{"formula": "KAlSnSb2", "sg": "P3m1", "case": "temperature: 300, bands: hse06, carriers: electrons, doping: 19", "xc": "perturbation theory (r2SCAN)", "electronic permittivity, as AMSET was given it": 9.9}
{"formula": "rhombohedral silver bismuth selenide", "sg": "R-3m", "xc": "perturbation theory (r2SCAN)", "electronic permittivity, as AMSET was given it": 18.7}
{"formula": "alpha-ZrNI", "sg": "Pmmn", "case": "temperature: 900, bands: hse06, carriers: electrons, doping: 18", "xc": "perturbation theory (r2SCAN)", "electronic permittivity, as AMSET was given it": 6.0}
{"formula": "Th2Ni2InBi", "sg": "I-42d", "case": "temperature: 900, bands: hse06, carriers: electrons, doping: 19", "xc": "perturbation theory (r2SCAN)", "electronic permittivity, as AMSET was given it": 28.4}
{"formula": "HgAs4", "sg": "P2_12_12_1", "case": "temperature: 600, bands: hse06, carriers: electrons, doping: 19", "xc": "perturbation theory (r2SCAN)", "electronic permittivity, as AMSET was given it": 14.2}
{"formula": "AgCuSc2Te4", "sg": "R3m", "case": "temperature: 900, bands: hse06, carriers: electrons, doping: 19", "xc": "perturbation theory (r2SCAN)", "electronic permittivity, as AMSET was given it": 12.0}
{"formula": "Cu2WO4", "sg": "P-1", "xc": "perturbation theory (r2SCAN)", "electronic permittivity, as AMSET was given it": 6.5}
{"formula": "RbGaSb4", "sg": "Pnma", "case": "temperature: 600, bands: hse06, carriers: electrons, doping: 19", "xc": "perturbation theory (r2SCAN)", "electronic permittivity, as AMSET was given it": 11.1}
{"formula": "AuAlSnTe4", "sg": "I-4", "case": "temperature: 600, bands: hse06, carriers: holes, doping: 19", "xc": "perturbation theory (r2SCAN)", "electronic permittivity, as AMSET was given it": 11.9}
{"formula": "Ba3GaN3", "sg": "P2_1/c", "case": "temperature: 900, bands: hse06, carriers: electrons, doping: 19", "xc": "perturbation theory (r2SCAN)", "electronic permittivity, as AMSET was given it": 7.3}
{"formula": "ScSbTe3", "sg": "R3m", "case": "temperature: 300, bands: hse06, carriers: holes, doping: 19", "xc": "perturbation theory (r2SCAN)", "electronic permittivity, as AMSET was given it": 16.6}
{"formula": "YScTe3Se", "sg": "P-1", "case": "temperature: 600, bands: hse06, carriers: electrons, doping: 19", "xc": "perturbation theory (r2SCAN)", "electronic permittivity, as AMSET was given it": 13.0}
{"formula": "CsPbP", "sg": "P63mc", "case": "temperature: 600, bands: hse06, carriers: holes, doping: 19", "xc": "perturbation theory (r2SCAN)", "electronic permittivity, as AMSET was given it": 9.1}
{"formula": "K2Na2Sn2Sb2IBr", "sg": "R3m", "case": "temperature: 600, bands: hse06, carriers: electrons, doping: 19", "xc": "perturbation theory (r2SCAN)", "electronic permittivity, as AMSET was given it": 7.2}
{"formula": "CsZnSb", "sg": "P6_3/mmc", "case": "temperature: 600, bands: hse06, carriers: holes, doping: 19", "xc": "perturbation theory (r2SCAN)", "electronic permittivity, as AMSET was given it": 9.3}
{"formula": "CaAg2GeTe4", "sg": "I-42m", "case": "temperature: 900, bands: hse06, carriers: holes, doping: 19", "xc": "perturbation theory (r2SCAN)", "electronic permittivity, as AMSET was given it": 8.5}